With rev-vdW-DF2, we obtain for solid Co(C8H12P)(C8H12) (C8H12P has SMILES Cc1[p-]c(C)c(C)c1C, C8H12 has SMILES CC1=C(C)C(C)=C1C) (molecular crystal, space group P21/c, Z = 4 in the primitive cell) a mean Co-P bond length of 2.273 Å, a mean Co-C bond length of 2.021 Å, a shortest intermolecular C-H contact of 2.51 Å, a shortest intermolecular P-H contact of 3.04 Å and a shortest intermolecular H-H contact of 2.41 Å.